{"compound": "CH₃C(O)O* + O* → CH₂C(O)O* + OH* step on the (100) surface of Ir", "method": "RPBE//rev-vdW-DF2", "remark": "the barrier may be too low, as DFT didn't follow the whole path; a lower minimum lies just before the saddle", "activation barrier from the separately adsorbed reactants [eV]": 1.44}
{"compound": "amorphous In-Ga-Zn oxide (In:Ga:Zn = 3:1:2)", "system": "O atom (bonded to 1 In, 1 Ga and 1 Zn; 2.84 Å from the defect) at an O vacancy holding one H (charge -1; as H on metal; the missing O was bonded to 1 In and 2 Zn; nearest metals Zn at 1.8 Å, Zn at 2.0 Å, In at 2.1 Å, In at 3.3 Å and Ga at 3.4 Å)", "method": "HSE06 on r²SCAN geometries", "remark": "such values missed their lab check; a learned potential made the glass; it may ionize in a larger cell; metals trap two of the electrons, and in HSE06 such forms are almost never as stable as charge +1", "quadrupole coupling C_Q of ¹⁷O [MHz]": 4.40}